Computed values

Formula & System & Theory & Remark & Hole mass (harmonic mean over directions) [m_e] \\
\hline
BaBrI & 2D sheet & DFT-PBE & doubtful & 1.398 \\